First-principles data

[HSE06] Ca2Ag2BiSb (space group Pmc21): formation energy from the elements = -0.72 eV atom⁻¹
[MACE-MPA-0 (machine-learned potential)] BIr6Zr2 (space group Fm-3m): volume = 14.9 A^3/atom